We ran HSE on the (10-11) NiCsI3 surface in P63/mmc, #194 (terminated by half a plane of I, with CsI beneath, from the bulk band edges) and found that its ionization potential (IP) is 6.38 eV.
We ran r2SCAN+rVV10 on the (001) HgCN2 surface in P21/c, #14 (N-terminated, with N and C beneath, from the bulk band edges) and found that its ionization potential (IP) is 5.27 eV.
We ran HSE on the (011) alpha-CaB2H8 surface in Fddd, #70 (H-terminated, with B, 3 H and Ca beneath, from the bulk band edges) and found that its ionization potential (IP) is 8.91 eV.
When the (001) CuLa2CsSe4 surface in Cmcm, #63 (CsCuSe-terminated, with Se beneath, from the bulk band edges) is calculated with HSE, the ionization potential (IP) is 4.65 eV.
We ran HSE on the (101) surface of scheelite-type SrMoO4 in I41/a (ending in Sr over O, from the bulk band edges) and found that its ionization potential (IP) is 6.79 eV.
When the (010) Zn3CdO4 surface in Pmn21, #31 (CdZnO-terminated, with O beneath, from the bulk band edges) is calculated with r²SCAN, the ionization potential (IP) is 5.75 eV.
When the (100) NiCaP2O7 surface in P-1, #2 (O-terminated, with O beneath, from the bulk band edges) is calculated with r2SCAN+U, the ionization potential (IP) is 8.37 eV.
When the (110) surface of InGa3Sb4 in P-43m (ending in Ga2Sb2 over InGaSb2, from the bulk band edges) is calculated with r2SCAN+rVV10, the ionization potential (IP) is 4.69 eV.